DFT results

| compound | symmetry | system | theory | remark | result | observed |
|---|---|---|---|---|---|---|
| monoclinic Fe2O5V | C2/c | - | r2SCAN+U | - | E_form -1.94 eV per atom | - |
| hexagonal Mg19N10P2Te | P63/mmc | - | DFT (r2SCAN) | - | magnetic moment 0.00 μB per atom | - |
| orthorhombic O5W3 | Cmcm | - | DFT (r2SCAN) | the magnetic order is undecided | maximum atomic magnetic moment μ_max 0.29 μB; magnetization 0.00 T; unsigned degree of spin polarisation at E_F 0.00 %; energetic preference for ferromagnetism over the lowest-lying alternative ordering -2 meV per magnetic atom | - |
| hexagonal B4Zr5 | P-6m2 | - | DFT (r2SCAN) | - | E_form -0.70 eV per atom | - |
| orthorhombic B4Co3La2Ni | C222 | double counting: fixed, bands: pbesol, kelvin: 600 | PBEsol+DMFT at 600 K with a fixed double counting | - | percentage of magnetic-ion-derived states at the poorer edge of the DMFT gap E_g, reported as 0 if E_g is zero or set by a wide band 0.00 % | - |
| hexagonal N6Sc2W3 | P-6m2 | - | the learned potential PET-MAD, at its own relaxed structure and not DFT's | - | MLIP-relaxed volume 10.13 Å^3/atom; MLIP formation energy (MLIP-relaxed structures) -1.039 eV per atom; ΔE_MLIP vs. competing phases (all phases MLIP-relaxed) 79 meV/atom | - |
| orthorhombic La2Te4V | Pbam | - | r2SCAN+rVV10 | - | density 6.17 g cm⁻³; energy above the convex hull of competing phases 87 meV/atom; E_coh 4.78 eV per atom | - |
| monoclinic IrNiPdRuYZn | P21/c | - | DFT (r2SCAN) | - | mean atomic volume 15.7 Å^3/atom | - |
| rhombohedral Fe6MoTi2 | R-3m | - | DFT-PBEsol | the magnetic order is undecided | magnetic moment 0.00 μB per atom | - |
| tetragonal O4SnTi2 | P-4 | - | r2SCAN+U+rVV10 | the magnetic order is undecided | magnetic moment 0.03 μB per atom | - |
| FeHfZrS5 | P2/c | - | r2SCAN+rVV10 | - | E_form -1.47 eV per atom | - |
| CaAg2VO4 | P-1 | - | r2SCAN+U | - | mean atomic volume 14.6 Å^3/atom | - |
| monoclinic O5Sc2Zr | P21/c | - | DFT (r2SCAN) | - | E_form -3.78 eV per atom | - |
| triclinic In2PdSe4 | P-1 | - | r2SCAN+rVV10 | - | magnetic moment 0.00 μB per atom | - |
| Al2CO | R-3m | (01-12) surface | DFT (r2SCAN) | - | surface energy per unit area 1.63 J/m² | - |
| monoclinic AlLa3O9Sc2 | C2/c | - | hybrid DFT (HSE06) | - | theoretical min. direct gap 5.59 eV | - |
| rhombohedral F6MnPd | R-3 | - | r2SCAN+U | - | net magnetisation per magnetic atom with non-collinear spins allowed 0.00 μB | - |
| orthorhombic CoH4Na | Cmcm | - | DFT (r2SCAN) | - | first-step weight loss due to H2 release 2.35 % | - |
| trigonal Bi4GaYZn3 | P3m1 | - | r2SCAN+rVV10 | - | E_form -0.12 eV per atom | - |
| orthorhombic O4PbTi | P21212 | - | r2SCAN+rVV10 | - | magnetic moment 0.00 μB per atom | - |
| triclinic Mo2O6Sr | P-1 | no spin | DFT (r2SCAN) | - | mean atomic volume 13.6 Å^3/atom | - |
| orthorhombic Fe6Pd | Pmmm | - | DFT (r2SCAN) | - | maximum atomic magnetic moment μ_max 3.13 μB; magnetization 2.31 T; unsigned degree of spin polarisation at E_F 42 %; energetic preference for ferromagnetism over the lowest-lying alternative ordering 37 meV per magnetic atom | - |
| cubic AsPdSc | F-43m | - | hybrid DFT (HSE06) | - | theoretical VBM–CBM gap 0.76 eV | - |
| monoclinic Cd3Pr2Sb4 | C2/c | - | r2SCAN+rVV10 | - | E_form -0.69 eV per atom | - |
| rhombohedral lithium chromium oxide | R-3m | - | r2SCAN+U | - | mean atomic volume 8.8 Å^3/atom | - |
| monoclinic Mg3MoN4 | C2/m | - | DFT (r2SCAN) | - | incompressibility 191 GPa | - |
| cubic boron sulfide | I213 | - | derived from G0W0@HSE06 | - | ΔE_g (G₀W₀ − HSE06) 1.04 eV | - |
| tetragonal Ag2Cd5O8Sn | I4/mmm | - | DFT (r2SCAN) | - | incompressibility 135 GPa | - |
| rhombohedral B4Ir8Mn3Os | R3m | - | DFT (r2SCAN) | - | mean atomic volume 12.4 Å^3/atom | - |
| Sr2CoPdAs2 | P-6m2 | - | DFT-PBEsol | - | G 35 GPa; E-modulus 91 GPa | - |
| hexagonal molybdenum tribromide | P-62m | - | r2SCAN+rVV10 | - | density 4.86 g cm⁻³; E_coh 3.38 eV per atom | MoBr3 (phase not stated): density 4.89 g/cm³ |
| Zr2TaB2 | P4/mbm | no spin | DFT (r2SCAN) | - | density 8.93 g cm⁻³; E_coh 6.86 eV per atom; total density of states (TDOS) at E_F 0.743 per eV per atom | - |